Calculated properties

Task: estimate the TM result for Zr$_2$Mn$_2$Co$_2$SnPb [#115] (superlattice with 1/1 periodicity) (remark: not the ground state; doubtful: it includes the strain energy of another functional's geometry).
Answer: formation energy -0.11 eV/atom